Simulation summary

With r2SCAN+D3, we obtain for C14 Mn2Hf [P63/mmc] (remark: in its own antiferromagnetic order) a net magnetic moment μ of 0.0 Bohr magnetons per atom.
Calculations on ilmenite FeTiO3 [R-3] with r2SCAN+D4 yield a net magnetic moment μ of 0.8 Bohr magnetons per atom.